{"compound": "MgLaIr2Ge2", "space_group": "P-3m1", "method": "PET-MAD-S 1.6 (machine-learned potential)", "Voigt–Reuss–Hill shear modulus [GPa]": 57.96, "Young's modulus E in the Hill approximation [GPa]": 147.5, "second-order elastic constant C11 [GPa]": 220.3, "second-order elastic constant C12 [GPa]": 77.19, "second-order elastic constant C13 [GPa]": 61.67, "second-order elastic constant C33 [GPa]": 152.3}
{"compound": "La₃B₂N₄(100) surface", "space_group": "Immm, #71", "system": "7.2 Å film", "method": "PBEsol", "vacuum work function [eV]": 2.75}
{"compound": "scheelite-type VYO₄(101) surface", "space_group": "I4₁/a, #88", "system": "9.1 Å film", "method": "HSE06", "computed band gap [eV]": 4.77, "experiment": "bulk VYO4 (I41/amd): band gap 3.5 eV"}
{"compound": "TlK₂Br₃(010) surface", "space_group": "Immm, #71", "system": "6.5 Å film", "method": "PBEsol", "γ_surf [J/m^2]": 0.10}
{"compound": "NiRh₂MgN", "space_group": "P4/mmm, #123", "method": "r2SCAN+rVV10", "density of states within about 0.4 eV of the Fermi energy [states/eV per atom]": 0.686}
{"compound": "IrFeTiHf", "space_group": "F-43m, #216", "method": "MS-PBEl", "density of states within about 0.2 eV of the Fermi energy [states/eV per atom]": 0.482, "⟨vF⟩ [10⁵ m/s]": 3.996, "spin polarization near the Fermi level [%]": 48.55, "maximum local spin moment [Bohr magnetons]": 1.580}
{"compound": "Mg2Sc3Hf", "space_group": "P4/mmm", "method": "r²SCAN", "second-order elastic constant C33 [GPa]": 75.88, "second-order elastic constant C44 [GPa]": 61.70, "longitudinal wave speed cL in a polycrystal [km/s]": 5.031, "transverse acoustic velocity vT in polycrystalline form [km/s]": 2.962, "Debye temperature from elastic constants [K]": 341.6}
{"compound": "FeB-type ZrGe(110) surface", "system": "6.8 Å film", "method": "PBEsol", "γ_surf [J/m^2]": 1.70}
{"compound": "Ag₂BaSiSe₂Te₂", "space_group": "C2, #5", "method": "HSE06", "computed width of the largest electronic gap close to EF [eV]": 1.054, "computed energy gap between occupied and unoccupied states [eV]": 1.054}
{"compound": "SnPb₄SeTe₄", "space_group": "R-3m, #166", "system": "gallium on the tin site, 1 in 4", "method": "HSE06", "computed width of the largest electronic gap close to EF [eV]": 0.454, "computed energy gap between occupied and unoccupied states [eV]": 0.000}
{"compound": "Sr3Al11", "space_group": "Immm", "system": "neutral Al vacancy (6-fold site), 42-atom cell, Al-rich", "method": "PBEsol", "formation energy E_f [eV]": 0.98}
{"compound": "double perovskite NbAlCa₂O₆(010) surface", "system": "10.8 Å film", "method": "r2SCAN+D3(BJ)", "computed band gap [eV]": 3.17}